Simulation summary

| Crystal | System | Method | Remark | Mean energy of the minority-spin Ce f level in the conduction band (above the valence band edge) [eV] | Bottom of the minority-spin Ce f level in the conduction band (above the valence band edge) [eV] | Top of the minority-spin Ce f level in the conduction band (above the valence band edge) [eV] | Filling of the minority-spin Ce f level in the conduction band [%] | Share on Ce of the minority-spin Ce f level in the conduction band [%] |
|---|---|---|---|---|---|---|---|---|
| Zn2SnO4 (P4122) doped to 1.5×10²¹ cm⁻³ with Ce on the Zn sublattice (6.25% of sites) | dopants: neutral and periodic, site neighbors: 4 O, lattice: undoped r2SCAN, site symmetry: 2, SOC: off | TASK on r2SCAN geometries | not checked against measurements | 5.67 | 5.30 | 6.35 | 0.0 | 84 |
| InGaZnO4 (R3m) with Ce on 11.1% of the Zn sites (1.4×10²¹ cm⁻³) | crystal with Ga and Zn in separate layers, periodic array of neutral dopants, at the undoped r2SCAN lattice, no spin-orbit coupling | DFT (r2SCAN) | not checked against measurements | 5.06 | 4.43 | 5.72 | 0.0 | 80 |